[r2SCAN+rVV10] amorphous SiO2 surface with an OH density of 4.1 nm⁻², reaction MoOF4 → MoOF3* + F* (opening one of the surface's Si-O bonds), 1.45 nm² cell (remark: one patch of a glass that a learned potential made; the slab has a lower form): partial charge of the reacting Si atom at the transition state from Bader analysis = 3.36 e, partial charge of the reacting O atom at the transition state from Bader analysis = -1.61 e, partial charge of the reacting Mo atom at the transition state from Bader analysis = 3.02 e, partial charge of the reacting F atom at the transition state from Bader analysis = -0.74 e